Calculated properties

amorphous SiO2 with 4.1 OH per nm², band of the Si-O stretch of OH bonded to Si (the lower in wavenumber of 2 such; 2 modes per cell) at the reacting site after the step O-H* + SiMe3(OEt) → O-SiMe2(OEt)* + CH4, 1.5 nm² cell by r²SCAN+rVV10 (remark: not checked against measurements; one small patch, and a learned potential made the glass; the product may have lower forms) → I_IR per cell (E ⊥ surface) 36 km/mol